Computed values

[transition-state theory on r2SCAN+rVV10] amorphous Al2O3 film surface with an areal OH density of 7.2/nm², reaction [C4H9O3P]H* + MoF6 → [C4H9O3P]MoF5* + HF at a full inhibitor layer of butylphosphonic acid (bound by BuPO3H2 + OH* → PC4H10O3* + H2O; 5.4 per nm²), less one molecule per cell,, at a gas pressure of 10 Pa, in a 1.11 nm² simulation cell (remark: not checked against measurements; from a constrained structure, not a true saddle; one patch of a glass that a learned potential made; the reference layer relaxed to a lower form; the slab has a lower form; with estimated vibrations): Arrhenius activation energy of the reaction from the adsorbed state (400 °C) = 0.62 eV, log10 of the prefactor of the reaction from the adsorbed state in s⁻¹ (400 °C) = 9.8, log10 of the rate constant of the reaction from the adsorbed state in s⁻¹ (400 °C) = 5.2, log10 of the reaction probability per collision (400 °C) = -3.9
[harmonic transition-state theory on rev-vdW-DF2] the reaction cyclo[CCCHCHCHCH]* → CHCHCHCHCC* on Mo(111) (remark: this method missed its lab check on barriers): log10 of the forward rate constant in s⁻¹ (200 °C) = 6.5, log10 of the forward rate constant in s⁻¹ (300 °C) = 7.6, log10 of the forward rate constant in s⁻¹ (400 °C) = 8.4, log10 of the backward rate constant in s⁻¹ (300 °C) = 5.2
[transition-state theory on optB88-vdW//r2SCAN+rVV10] amorphous Ta2O5 with 4.7 OH per nm², reaction O-H* + Ru(acac)2(CO)2 → O-Ru(acac)(CO)2* + Hacac (Ru(acac)2(CO)2 = bis(acetylacetonato)dicarbonylruthenium), 1.27 nm² cell, gas at 10 Pa (remark: r2SCAN+rVV10 missed its lab check on sticking probabilities; crowded by its periodic images; one patch of a glass that a learned potential made; the saddle may be that of another motion; the slab has a lower form): Arrhenius activation energy of the reaction from the adsorbed state (250 °C) = 1.40 eV, log10 of the rate constant of the reaction from the adsorbed state in s⁻¹ (250 °C) = 0.0, log10 of the reverse rate constant in s⁻¹ (250 °C) = 11.0, log10 of the reaction probability per collision (250 °C) = -3.8
[HSE06 on r2SCAN geometries] InGaZnO4 (amorphous), O atom (bonded to 4 Zn; 2.00 Å from the defect) at interstitial H (charge +1; as a hydroxyl; nearest metals Zn at 2.3 Å, In at 2.5 Å, Zn at 2.6 Å, Ga at 2.6 Å and Zn at 2.8 Å) (remark: such values missed their lab check; a learned potential made the glass; the sign means little, as η is near 1): quadrupole coupling C_Q of ¹⁷O = -2.50 MHz
[r²SCAN] Ru (Fm-3m), in tension along [100], other stresses relaxed (remark: past the first instability in r2SCAN): volume change (at 22.5% tensile strain) = 10.7 %, volume change (at 25% tensile strain) = 11.9 %, volume change (at 27.5% tensile strain) = 13.0 %, volume change (at 30% tensile strain) = 14.2 %
[scalar-relativistic Hartree-Fock] an isolated pair of neutral Cu and Tc atoms, lowest electronic state found, spin-unrestricted (remark: unlike r2SCAN's): net number of unpaired spins (0.4 Å apart) = 2, net number of unpaired spins (0.45 Å apart) = 2, net number of unpaired spins (1.3 Å apart) = 4, net number of unpaired spins (1.4 Å apart) = 4, net number of unpaired spins (1.5 Å apart) = 6, net number of unpaired spins (1.6 Å apart) = 6
[r2SCAN+rVV10//rev-vdW-DF2] the reaction WCl5* + H* → WCl4* + HCl* on Si-terminated tetragonal WSi2(112) (remark: the same calculation in rev-vdW-DF2 missed its lab check; close to its periodic image, so may depend on the cell's size; only an estimate, as no saddle converged; a reactant or product has no intact minimum): activation barrier from the separately adsorbed reactants = 2.51 eV
[r²SCAN] a Ge dangling bond (backed by two Ge and one O) with added H near the interface of Al2O3 on Ge(001), 0.8 Å into the Ge from interface 1, the upper (001) face of Ge against Al2O3 (remark: one site in one model; shallow levels aren't counted; a lower structure may be missing): stable charge across the gap of Ge = 0.00 e
[r2SCAN+rVV10] dried amorphous SiO2, with strained, exposed Si and 1.4 free OH per nm², C atom (in C2H5S; bonded to 2 H, C and S) of reacted EtSH (split into C2H5S (on Si) and H (on O)), coverage 0.69 per nm² (remark: one small patch, and a learned potential made the glass; the surface is metastable, as it has a lower form; other products may be lower): bond length C-H = 1.09 Å, bond length C-C = 1.51 Å, bond length C-S = 1.86 Å, height above the adsorbate-free surface's top heavy atom = -0.5 Å
[ωB97X-D3(BJ)] gaseous AlHEt2⁺, doublet, cation of: diethylhydridoaluminium: Al-H distance (center to ligand) = 1.562 Å, shortest Al-C distance (center to ligand) = 1.926 Å, longest Al-C distance (center to ligand) = 2.201 Å, C-Al-C angle = 108 degrees, smallest C-Al-H angle = 106 degrees, largest C-Al-H angle = 146 degrees
[ωB97M-V//ωB97X-D3(BJ)] gas-phase dissociation tBu-amd⁺ (rearranged) → (CH3)2CNC(CH3)NC(CH3)3⁺ + CH3, parent molecule: the neutral radical of the N,N'-di-tert-butylacetamidinato ligand (remark: not checked against measurements): dissociation energy at 0 K = 3.28 eV
[harmonic transition-state theory on RPBE//rev-vdW-DF2] the reaction SiH3OC(CH3)(CHC(CH3)(O))* → SiH2OC(CH3)(CHC(CH3)(O))* + H* on Si-terminated MnP-type RhSi(011) (axes b < a < c) (remark: the saddle is mainly another motion than the bond's breaking): log10 of the backward rate constant in s⁻¹ (300 °C, per site at unit coverages) = 0.9, log10 of the reaction probability per collision from the gas (300 °C) = -4.4